Simulation summary

Calculations on ZrWO5 [Pm] with r²SCAN yield a shortest W–X distance (X in the first shell) of 1.787 Å and a distance from tungsten to the furthest atom in its first coordination sphere of 2.092 Å.